Q: What does r2SCAN+rVV10 give for HBr-treated amorphous InGaZnO4 (bare before treatment, 12.0 HBr/nm² adsorbed) (in-plane supercell area: 1.16 nm2) (remark: a rebuilt layer, which a real surface needn't reach; from a provisional projection; one patch of a glass that a learned potential made)?
A: The average Ga-O back-bond ICOHP before surface modification (bonds that stay intact, surface Ga that receives 1 added Br) is -5.67 eV and the bond-averaged ICOHP for intact back bonds from surface Ga with 1 added Br to neighboring O, after modification is -5.54 eV.

Task: estimate the r2SCAN+rVV10 result for initially clean amorphous Al2O3 with 14.4 O atoms per nm² replaced by S (in-plane supercell area: 1.11 nm2) (remark: a rebuilt layer, which a real surface needn't reach; from a provisional projection; one patch of a glass that a learned potential made; the slab may be too thin).
Answer: average Al-O back-bond ICOHP before surface modification (bonds that stay intact, surface Al that receives 1 added S) -5.58 eV and bond-averaged ICOHP for intact back bonds from surface Al with 1 added S to neighboring O, after modification -5.32 eV

Q: What does r2SCAN+rVV10 give for hydroxylated monoclinic ZrO2(001), with 7.5 bridging OH per nm², after replacing 1.9 OH per nm² by Br (1.07 nm² cell) (remark: from a provisional projection)?
A: The average Zr-O back-bond ICOHP before surface modification (bonds that stay intact, surface Zr that receives 1 added Br) is -4.44 eV and the bond-averaged ICOHP for intact back bonds from surface Zr with 1 added Br to neighboring O, after modification is -4.34 eV.

Task: estimate the r2SCAN+rVV10 result for the HBr/α-MoO3(010) adsorption system (10.8 molecules nm⁻², initially clean surface) (in-plane supercell area: 1.29 nm2) (remark: a rebuilt layer, which a real surface needn't reach; from a provisional projection; the slab may be too thin).
Answer: mean pre-modification ICOHP of the unbroken back bonds to O for a lifted surface Mo atom that binds 3 added Br -2.73 eV and post-modification average ICOHP of the intact back-bonds to O from a raised surface Mo coordinated to 3 added Br -10.23 eV

Task: estimate the r2SCAN+rVV10 result for hydroxylated MgO(111) (13.1 bridging OH/nm²) after OH → Br exchange at 1.1 sites per nm² (in-plane supercell area: 0.92 nm2) (remark: from a provisional projection).
Answer: average Mg-O back-bond ICOHP before surface modification (bonds that stay intact, surface Mg that receives 1 added Br) -1.42 eV and bond-averaged ICOHP for intact back bonds from surface Mg with 1 added Br to neighboring O, after modification -1.46 eV

Q: What does r2SCAN+rVV10 give for OH-terminated a-HfO2 (6.7 OH/nm² before exposure) after taking up 1.7 HCl/nm² (in-plane supercell area: 1.20 nm2) (remark: a rebuilt layer, which a real surface needn't reach; from a provisional projection; one patch of a glass that a learned potential made)?
A: The average Hf-O back-bond ICOHP before surface modification (bonds that stay intact, surface Hf that receives 1 added Cl) is -4.81 eV and the bond-averaged ICOHP for intact back bonds from surface Hf with 1 added Cl to neighboring O, after modification is -4.54 eV.